Simulation summary

Task: estimate the BEEF-vdW result for a neutral Pt vacancy in YScRhPt (P4mm) (32-atom cell, from the pure elements) (remark: doubtful: it includes the strain energy of another functional's geometry).
Answer: formation energy E$_f$ 2.24 eV

Q: What does PBEsol give for a neutral native O interstitial in MoW$_4$O$_{12}$ (I4/mmm) (34-atom simulation cell, with respect to the elemental phases)?
A: The formation energy E$_f$ is -1.07 eV.

Task: estimate the r2SCAN+D3(BJ) result for a neutral W vacancy in 2H-WS$_2$ (P6$_3$/mmc) (24-atom simulation cell, W-rich chemical potentials).
Answer: formation energy E$_f$ 6.62 eV

Q: What does HSE06 give for neutral P on the N site in AlGa$_2$N$_2$P (Imm2) (30-atom simulation cell, with respect to the elemental phases)?
A: The formation energy E$_f$ is 1.10 eV.